Calculated properties

We ran r2SCAN on the recoil ejection of SiBr3(SiH) from the surface of initially clean asymmetric-dimer Si(100)-p(2×2) with HBr added to a coverage of 6.8 × 10¹⁴ cm⁻² (kick along the outward normal to the group SiBr3(SiH) as a whole, which has 2 Si-Si bonds to the surface and whose Si lies 3.10 Å below the highest atom, 1.18 nm² cell at 0 K) (remark: this method missed its lab check on differences between elements' cohesive energies) and found that its energy to remove a neutral SiBr3(SiH) fragment to infinity without any relaxation is 4.46 eV.